DFT results

Crystal	Functional	Remark	Allen–Feldman thermal conductivity κ<sub>AF</sub> at T = 600 K [W/mK]
amorphous Ge<sub>0.23</sub>Te<sub>0.66</sub>Se<sub>0.11</sub>	r2SCAN+rVV10	a learned potential made the glass; this method failed its lab check; its conductivities tend to be low	0.126